- bare a-InGaZnO4, surface Zn atom (bonded to H and 3 O; 1.4 Å below the adsorbate-free surface's top heavy atom) beside reacted SiH3(NiPr2) (split into C6H16NSi (on Ga and O) and H (on Zn)), surface concentration Γ = 0.86 nm⁻²: r²SCAN on r²SCAN+rVV10 geometries (remark: one small patch, and a learned potential made the glass; other products may be lower) Bader charge of Zn (ground state) 1.05 e, Bader charge of Zn (with the core hole, counting its charge) 1.66 e
- wurtzite ZnO (P63mc), F on O's site next to Sn on Zn's site, charge +1: DFT (r2SCAN) Bader charge of Zn (mean over 3 atoms 2.3 Å from the defect's centre) 1.27 e, Bader charge of O (mean over 4 atoms 3.1 Å from the defect's centre) -1.28 e, Bader charge of Zn (one atom 3.2 Å from the defect's centre) 1.27 e, Bader charge of O (mean over 2 atoms 3.4 Å from the defect's centre) -1.27 e, Bader charge of O (mean over 2 atoms 3.6 Å from the defect's centre) -1.26 e, Bader charge of Zn (mean over 3 atoms 4.0 Å from the defect's centre) 1.29 e